DFT results

Calculations on O-site F (FO) in Sr2ScRuO6 (R-3) (site fraction 1/18) with r2SCAN+rVV10 (remark: not the ground state) yield a net spin moment of the cell of 8 μB and a largest spin moment on one atom of 1.634 μB.
With MACE-MPA-0 (machine-learned potential), we obtain for a neutral Rh vacancy (VRh) (site 4 of 4) in Ta2MoRh9 (P4/mmm) (supercell size: 48 atoms, reference: pure elements) a formation energy of 2.64 eV.
Calculations on SnSi2O6 (C222) with r2SCAN yield a calculated band gap of 3.99 eV.
Calculations on the (010) surface plane of cesium trifluorostannate (CsSnF3) (Pnma) (slab thickness = 4.5 Å) with HSE06 yield a calculated band gap of 5.27 eV.